Simulation summary

The O_i–Hf_La complex in hexagonal lanthana (P-3m1) (charge 0, spin 1/2, about Cs symmetry, nucleus: La with 7 O at 2.28 to 2.78 Å, 5.49 Å from the atom with the most spin) was studied in r²SCAN on HSE06 geometries (remark: this charge is never the stable one; the isotropic part lacks core polarization), where its ¹³⁹La Fermi contact hyperfine coupling equals 6.39 MHz and its ¹³⁹La dipolar hyperfine term A_dip (A∥ = A_iso + 2A_dip) equals 0.83 MHz.